| crystal | space group | system | theory | result | observed |
|---|---|---|---|---|---|
| intermetallic RhBe | Pm-3m | - | r2SCAN meta-GGA | formation energy -0.63 eV/atom | - |
| lanthanum thorium nitride La2ThN3 | I4/mmm | - | GGA-PBE | formation energy -1.40 eV/atom | - |
| cesium calcium arsenide CsCaAs | P6_3/mmc | (0001) slab | r2SCAN+rVV10 | E_surf 0.27 J/m^2 | - |
| PbCl2 | P-3m1 | - | HSE06+D3 | calculated band gap 3.56 eV | PbCl2 (orthorhombic, Pnma): band gap 4.86 eV (5 K, from n=1 and n=2 excitons, assumed hydrogenic, exciton series) |